Crystal; Space group; System; Method; Remark; Result
Ba₂TiSnO₆; P4mm; uniaxial [110] strain of +3%, laterally clamped; rigid-ion Morse (force field); doubtful; "elastic strain energy 8.296 meV/atom; σ_uniaxial (tensile > 0) 6.265 GPa"
Si₂C₃; I-4m2; uniaxial [001] strain of +2.4%, laterally clamped; PBEsol; -; conduction-band effective mass 0.37 m_0
Ga₃AlAs₄; P3m1; uniaxial [0001] strain of +1.5%, laterally clamped; PBEsol; -; "elastic strain energy 2.352 meV/atom; σ_uniaxial (tensile > 0) 2.185 GPa"
SnGeSSe₃; P3m1; -; HSE06; -; theoretical direct band gap 1.143 eV